Computed values

Rb2N2F (space group C2/m, monoclinic)
functional: r2SCAN
distance from rubidium to the closest atom in its first coordination shell: 2.815 Å
longest Rb bond length in the first coordination shell: 3.177 Å

Rb4CuAu3O8 (space group Cm, monoclinic)
functional: HSE06
distance from rubidium to the closest atom in its first coordination shell: 2.795 Å
longest Rb bond length in the first coordination shell: 3.148 Å